{"formula": "Ir5Pt3", "sg": "No. 123", "case": "at 5 GPa", "xc": "DFT (r2SCAN)", "remark": "without LO-TO splitting", "maximum zone-center phonon frequency (no LO-TO splitting) [1/cm]": 204}